First-principles data

BAs in P63mc by DFT-r2SCAN => density 5.21 g/cm3, energy relative to competing phases 22 meV per atom, cohesion energy 4.63 eV atom⁻¹ [experiment: BAs (F-43m): density 5.22 g/cm³]
BaIn<sub>2</sub>SiSe<sub>6</sub> in No. 97 by HSE06+D3 => computed electronic band gap 2.73 eV
AlRe3N6 in P63/mcm by a learned potential, on a structure that the potential relaxed and DFT didn't => MLIP-relaxed volume (no DFT relaxation) 10.31 Å³/atom, MLIP formation energy (MLIP-relaxed structure, no DFT relaxation) -0.198 eV atom⁻¹, MLIP energy above competing phases (MLIP-relaxed structure, no DFT relaxation) 152 meV per atom
Fe<sub>3</sub>Zn in No. 132 by DFT-r2SCAN => V/N 12.1 Å³/atom
MgVO<sub>2</sub> in No. 227 by r2SCAN+U => density 4.60 g/cm3, energy relative to competing phases 3 meV per atom
Hg<sub>2</sub>Mo<sub>3</sub>I<sub>8</sub> in No. 2 by r2SCAN+rVV10 => V/N 35.5 Å³/atom
Bi8Se9 in R-3m by r2SCAN+rVV10 => net spin moment 0.00 μB/atom
Sc<sub>3</sub>AsS<sub>3</sub> in No. 76 by DFT-r2SCAN => formation energy from the elements -1.99 eV atom⁻¹
TlTa8W6Si14N35 in P-6 by DFT-r2SCAN => V/N 12.2 Å³/atom
DyAl<sub>3</sub>C<sub>3</sub> in No. 62 by r2SCAN+rVV10 => density 5.33 g/cm3, energy relative to competing phases -108 meV per atom
ZrTa<sub>2</sub>N<sub>4</sub> in No. 63, (023) face by the study of adsorption in HSE06 (starting from r2SCAN's structures) => hydrogen adsorption energy calculated with the HSE06 hybrid functional -1.18 eV
chalcopyrite ZnSiP<sub>2</sub> by r2SCAN+rVV10 => shear modulus of elasticity 60 GPa, modulus of elasticity 149 GPa